First-principles data

DFT (r2SCAN) predicts that LaCuGa4 [Cmcm] has an ε′(633 nm) of -13 and an optical dielectric constant (imaginary part, 633 nm) of 26.